DFT results

crystal	theory	remark	E_m of the substitutional Zn–Ru vacancy pair along [-12-1-3] [eV]	migration barrier of the pair of substitutional Zn and a vacancy on Ru sites (in the plane, perpendicular to [-12-1-3]) [eV]	E_m of the Zn interstitial/interstitialcy along [-12-1-3] [eV]	migration barrier of the Zn interstitial or interstitialcy (in the plane, perpendicular to [-12-1-3]) [eV]
Zn diffusion along the (21-31) twin boundary in hcp Ru	RPBE	the same calculation in r2SCAN missed its lab check	1.85	1.85	1.18	1.66